DFT results

Al<sub>5</sub>Ga<sub>2</sub>P<sub>4</sub>Sb<sub>3</sub> in R3m
functional: SevenNet-l3i5 (machine-learned potential)
lowest zone-centre optic mode frequency (negative when imaginary): 34.31 cm-1

Sb<sub>2</sub>Se<sub>5</sub>Sn in P1
functional: PET-OMAD-S+D3(BJ) (machine-learned potential)
lowest zone-centre optic mode frequency (negative when imaginary): 34.53 cm-1